r2SCAN+rVV10 predicts that the reaction MeSH → CH3S* + H* (by C-H scission, with the H going to the surface's N; MeSH = methanethiol) on bare TiN(100) slab (slab cell with a surface area of 1.16 nm²) (remark: not checked against measurements) has a ΔE, separated reactants → adsorbed products of 0.17 eV.